Calculations on Au on the Hf site (Au_Hf) in baddeleyite-type hafnium oxide (charge -3, Au relaxed off the site, like an interstitial beside a vacancy, no free-carrier scattering, 1e20 defects/cm³, 300 K, relaxation-time approximation) with PBEsol (partly with r2SCAN force constants) + T-matrix and Boltzmann transport (remark: the same calculation in r2SCAN missed its lab check on dopants that give free carriers; the defect's scattering is probably a little low; the host's anharmonic force constants fit less well than usual) yield a phonon frequency (below which 50% of the heat is carried) of 2.3 THz and a phonon mean free path (below which 50% of the heat is carried) of 16 nm. Calculations on Er on In's site in bixbyite In2O3 (C2-symmetric In site, charge +2, no free-carrier scattering, 1e20 defects/cm³, 300 K, relaxation-time approximation) with HSE06 (partly with r2SCAN force constants) + T-matrix and Boltzmann transport (remark: the same calculation in r2SCAN missed its lab check on dopants that give free carriers; the defect's scattering is probably a little low) yield a phonon frequency (below which 50% of the heat is carried) of 1.3 THz and a phonon mean free path (below which 50% of the heat is carried) of 140 nm.